formula & symmetry & method & remark & result \\
\hline
Ir$_2$RhSnY$_3$Zn$_2$ & Amm2 & r²SCAN & - & Drude plasma frequency 3.03 eV; rms Fermi velocity ⟨v_F²⟩^(1/2) 3.24 ×10⁵ m/s; ρ$_{0λ}$ product 19.2 ×10⁻¹⁶ Ω m²; minimum plasma frequency 2.66 eV; ħω_p (max) 3.46 eV; ρ$_{0λ}$ along the best axis 13.6 ×10⁻¹⁶ Ω m² \\
ordered Zr$_{0.5}$Ti$_{0.5}$NiSn & Pm & r2SCAN shifted to the HSE06 gap & - & long-wavelength index of refraction 4.60; high-frequency dielectric constant 21.2; refractive index n (λ = 589 nm) 4.63; long-wavelength refractive-index anisotropy 0.011; birefringence value (Δn) at λ = 589 nm 0.201; E$_{onset}$ (direct absorption, α = 1/μm) 1.18 eV \\
Ca$_2$Pt$_4$SbSn$_3$ & P$\bar{4}$m2 & r²SCAN & - & reflectivity (450 nm) 43 %; reflectivity (550 nm) 61 %; reflectivity (633 nm) 61 %; reflectivity (650 nm) 62 % \\
Li$_2$IrF$_6$ (lithium hexafluoroiridate(IV)) & P4$_2$/mnm & r²SCAN & - & Weiss temperature 0.43 K \\
Pt$_4$Th$_3$ & R$\bar{3}$ & r²SCAN & - & formation energy -1.31 eV atom⁻¹ \\
AgVO(AsO4) & C2/c & r2SCAN+U & - & effective mass of holes at 9° to the c-axis 3.7 m0; hole effective mass at 9° from the normal to the bc plane 5.4 m0; m*$_h$,b 6.2 m0 \\
Ca$_2$OP$_2$Sr$_2$ & I4/mmm & r²SCAN & - & ⟨q$_{Bader}$⟩(Sr) 1.44 e; ⟨q$_{Bader}$⟩(Ca) 1.43 e; ⟨q$_{Bader}$⟩(P) -2.11 e; ⟨q$_{Bader}$⟩(O) -1.53 e \\
Al$_3$NiPt$_2$Zr$_3$ & P$\bar{6}$2m & r²SCAN & - & volume per atom 17.1 Å3/atom \\
Ga$_3$NO$_3$ & P1 & r²SCAN & - & number of 4s electrons per gallium atom in filled states 0.6; occupied Ga 4s band center relative to the valence band maximum -7.02 eV; number of 4p electrons per gallium atom in filled states 0.8; occupied Ga 4p band center relative to the valence band maximum -4.30 eV; number of 2p electrons per oxygen atom in filled states 4.9; occupied O 2p band center relative to the valence band maximum -4.06 eV \\
CsErSiS4 & P212121 & r2SCAN+rVV10 & 4f levels left out & rate of change of the band gap with pressure -31.0 meV/GPa; theoretical dE_g/d ln V 0.90 eV; theoretical hydrostatic deformation potential of the lowest direct gap (dE/d ln V) 1.03 eV; bulk modulus B 29.1 GPa \\
LiMgO$_4$Pt & Imma & r²SCAN & - & magnitude of the Pt spin magnetic moment with spin-orbit coupling 0.29 Bohr magnetons; spin contribution to the total magnetic moment with SOC 0.93 μB per formula unit \\
ordered Hf$_{0.5}$Zr$_{0.5}$Ga & I4$_1$md & r²SCAN & - & mean imaginary dielectric constant ε₂ due to interband transitions at wavelengths of 800 to 2500 nm 29 \\